r2SCAN+rVV10 gives KNaSnS₂ (C2/m) a band centre from the valence band top (filled shells, S 3p) of -1.77 eV.

r2SCAN+rVV10 predicts that RbTlCdSe₂ (C2/m) has a band centre from the valence band top (filled shells, Cd 4d) of -8.17 eV, an electrons per atom (filled shells, Se 4p) of 5.0 and a band centre from the valence band top (filled shells, Se 4p) of -1.78 eV.

r2SCAN gives Y₂Ag₂Se₃S (Cm) a band centre from the valence band top (filled shells, S 3p) of -3.15 eV.

r2SCAN+rVV10 predicts that CuIn₂PSe₂ (I4̄m2) has a band centre from the valence band top (filled shells, P 3p) of -3.45 eV, an electrons per atom (filled shells, Se 4p) of 4.6 and a band centre from the valence band top (filled shells, Se 4p) of -3.62 eV.

r2SCAN+rVV10 predicts that MnGa₂Te₃S (P1) has a band centre from the valence band top (filled shells, Te 5s) of -10.79 eV, an electrons per atom (filled shells, Te 5p) of 4.4, a band centre from the valence band top (filled shells, Te 5p) of -2.21 eV, an electrons per atom (filled shells, S 3p) of 4.7 and a band centre from the valence band top (filled shells, S 3p) of -3.22 eV.

r2SCAN+rVV10 predicts that Cs2TiSeS2 (Cmcm) has a band centre from the valence band top (filled shells, S 3p) of -1.95 eV.

r2SCAN+rVV10 gives CsAs2Se4 (P-1) a band centre from the valence band top (filled shells, Se 4p) of -2.37 eV.

r2SCAN+rVV10 gives RbAgCeCl6 (P-31c) a band centre from the valence band top (filled shells, Ce 4f) of -1.66 eV, an electrons per atom (filled shells, Cl 3p) of 5.4 and a band centre from the valence band top (filled shells, Cl 3p) of -2.27 eV.

r2SCAN+rVV10 gives CuAuAl₂Te₄ (I4̄) a band centre from the valence band top (filled shells, Te 5s) of -11.85 eV, an electrons per atom (filled shells, Te 5p) of 4.5 and a band centre from the valence band top (filled shells, Te 5p) of -3.34 eV.

r2SCAN gives Ag₂MnSiS₄ (I4̄2m) a band centre from the valence band top (filled shells, S 3p) of -3.27 eV.

r2SCAN+rVV10 predicts that Ba₂TeSe₄ (P2₁/m) has a band centre from the valence band top (filled shells, Se 4p) of -1.72 eV.

r2SCAN+rVV10 predicts that Rb2InSnBr5 (Cmc21) has a band centre from the valence band top (filled shells, Sn 5s) of -5.68 eV, an electrons per atom (filled shells, Sn 5p) of 1.5, an electrons per atom (filled shells, Br 4p) of 5.5 and a band centre from the valence band top (filled shells, Br 4p) of -2.96 eV.

r2SCAN predicts that AcCuSeS (P2₁/c) has a band centre from the valence band top (filled shells, Se 4p) of -3.00 eV, an electrons per atom (filled shells, S 3p) of 4.7 and a band centre from the valence band top (filled shells, S 3p) of -3.02 eV.

r2SCAN+rVV10 gives ordered InBr₀.₂Cl₀.₈ (I4/m) a band centre from the valence band top (filled shells, Cl 3p) of -3.84 eV.

r2SCAN+rVV10 predicts that KGeICl₂ (P2₁/m) has a band centre from the valence band top (filled shells, I 5p) of -1.43 eV, an electrons per atom (filled shells, Cl 3p) of 5.5 and a band centre from the valence band top (filled shells, Cl 3p) of -2.82 eV.

r2SCAN+rVV10 predicts that GaPoBr (Pnnm) has a band centre from the valence band top (filled shells, Br 4p) of -2.37 eV.